First-principles data

fluorinated α-Al2O3(0001), θ(F) = 15.3 nm⁻², reaction Al(SCH3)* + F* + CH3SH(g) → Al(SCH3)2* + HF(g) at a top Al atom (originally bonded to 3 O and 3 F), 1.37 nm² cell | RPBE//r2SCAN+rVV10 (remark: not checked against measurements; a state may be metastable) | reaction energy of ligand uptake 2.39 eV
bare Mo(110) surface, band of the Mo-O stretch of O bonded to Mo (one mode per cell) at the reacting site after the step MoOCl4 → MoOCl3* + Cl*, 1.1 nm² cell | rev-vdW-DF2 (remark: such values missed their lab check in r2SCAN+rVV10; the product may have lower forms) | harmonic vibrational frequency 913 1/cm
O vacancy near the o-Hf0.5Zr0.5O2(100)/a-Al2O3 interface, 1.9 Å into the amorphous Al2O3 from interface 2, at a site bonded to 3 Al, Fermi level at the VBM of orthorhombic Hf0.5Zr0.5O2, against O2 molecules | HISS (remark: one site in one model; a lower structure may be missing; not checked against measurements) | formation energy, charge state +2 -2.08 eV
SiO2/Si0.75Ge0.25(001) strained to Si, Si dangling bond (backed by two Si and one Ge, a centre of the Pb family) with As in place of the Si near the interface, 0.9 Å into the Si0.75Ge0.25 from interface 1 | HSE06 (remark: one site in one model) | total spin magnetisation in charge state 0 0.00 μ_B | nearest-neighbor distance of the As atom, to Si, charge state 0 2.339 Å | intrinsic atomic orbital charge, As atom, q = 0 -0.17 e
Σ3 (111)[1-10] symmetric tilt CSL boundary in CsCl-type NiAl with Ni substituted by Sn, one solute atom per 0.57 nm² | PBEsol (remark: not checked against measurements) | minimum segregation energy over all sites, relative to a substitutional site in bulk NiAl (negative if bound) -1.28 eV
aqueous-phase Ge–O bond scission by HF + H3O⁺ in the SiGe model cluster GeH(SiH3)2-OH, 3 further explicit waters, etchant at 1 mol/L, its parts already together, associative path | r2SCAN-D4/SMD//B3LYP-D4 (remark: this method missed its lab check; the change with temperature is unreliable; rough, as its top isn't a saddle) | log10 of the Eyring rate constant per bond (s⁻¹) at 80 °C and 1 M preassociated etchant 8.7
vitreous GeS2, reaction S-S + H2O → S-OH + H-S of one molecule with one S-S bond, at one 2.06 Å bond picked for a low transition state, with the attacked S bonded to 1 S and 1 Ge, and the leaving S to 1 S and 1 Ge at an angle of 100° to the bond | transition-state theory on r2SCAN+rVV10 (remark: not checked against measurements; a learned potential made the glass; other bonds change too; the highest of 2 saddles; rough, as the saddle's unstable mode wasn't resolved; no tunnelling or back reaction) | common logarithm of the preexponential factor A in s⁻¹ (T = 25 °C, zero-point contribution included) 11.5 | log10 rate coefficient (s⁻¹, molecule already at the bond, 400 °C) -5.0 | log10 per-bond rate (s⁻¹, equilibrated with 1 bar of gas, 400 °C) -7.9 | common logarithm of the preexponential factor A in s⁻¹ (T = 400 °C, zero-point contribution included) 10.9 | log10 rate coefficient (s⁻¹, molecule already at the bond, 900 °C) 1.5 | log10 per-bond rate (s⁻¹, equilibrated with 1 bar of gas, 900 °C) -2.4
Ga vacancy with added H near the interface of Al2SiO5 on GaN(0001), 3.5 Å into the GaN from interface 1, the Ga face, (0001), of GaN against Al2SiO5 | HSE06 (remark: one site in one model; this method missed its lab check) | Fermi contact coupling of 14N at the atom carrying the most spin, charge state 0 17.5 MHz
amorphous In-Ga-O with In:Ga = 2:1, O atom (bonded to 2 In and 1 Ga; 3.30 Å from the defect) at an O vacancy holding one H (charge +1; as H on metal; the missing O was bonded to 2 In and 1 Ga; nearest metals Ga at 1.9 Å, In at 2.1 Å, In at 2.2 Å, In at 3.4 Å and In at 3.6 Å) | r²SCAN (remark: not checked against measurements; a learned potential made the glass; without the cell's charged background, about 0.2 eV higher per unit of positive charge; with the core hole its sign may differ) | initial-state O 1s core-level shift (CLS) from the mean O binding energy in the defect-free film -0.06 eV | O 1s binding energy shift in the initial-state approximation, relative to the same atom without the defect 0.09 eV
amorphous Ga-Zn oxide (Ga:Zn = 2:1), Ga atom (bonded to 4 O at 1.78 to 1.91 Å), defect-free, quenched sample 7 | LAK on r2SCAN geometries (remark: such values missed their lab check; a learned potential made the glass) | C_Q(⁷¹Ga) 20.8 MHz
gaseous As(NEtMe)2(OH), name: bis(ethylmethylamino)(hydroxy)arsine | binary-encounter-Bethe (BEB) theory on G0W0 levels//ωB97X-D3(BJ) (remark: not checked against measurements) | kiz (Maxwellian, Te = 2 eV) 8.5e-16 m³/s | kiz (Maxwellian, Te = 3 eV) 6.2e-15 m³/s | kiz (Maxwellian, Te = 5 eV) 3.8e-14 m³/s | kiz (Maxwellian, Te = 10 eV) 2e-13 m³/s
gas-phase ligand exchange between MoOF4 and Zn(C2H5)2 to form MoO(C2H5)F3 and Zn(C2H5)F | CCSD(T)//ωB97X-D3(BJ) (remark: not checked against measurements) | enthalpy of reaction at 298 K -13.1 kJ/mol